| Formula | Space group | Case | Method | Result |
|---|---|---|---|---|
| LaRhO3 | No. 62 | N-on-O substitution (N_O), crystallographic site 8d, x/a = 0.2, y/b = 0.55, z/c = 0.7 | r2SCAN with HSE06 band edges | ZPL for capture of a valence-band hole (initial charge state -1) 1.56 eV; Franck–Condon shift for hole capture at charge -1 0.35 eV; ⟨ħω⟩ (h⁺ capture, initial q = -1) 44 meV; lower bound on the electron–phonon coupling strength (Huang–Rhys S) for hole capture at defect charge -1 8.1; classical barrier ΔE_b for non-radiative hole capture in the -1 charge state 1.03 eV; luminescence band maximum for radiative capture of a hole by the defect with charge -1 1.21 eV |
| FeCo3Ga4 | No. 123 | (001) slab, half a plane of Fe termination above Ga | r2SCAN | surface energy γ 2.1 J/m² |
| BaLaAlO4 | No. 19 | (001) slab, La termination above O, from the bulk band edges | HSE06 | conduction band minimum below the vacuum level -0.9 eV |
| PaCl5 | No. 15 | (110) slab, Cl termination above Cl and Cl | r2SCAN+rVV10 | direction-averaged surface stress (tensile positive) 0.0 N/m |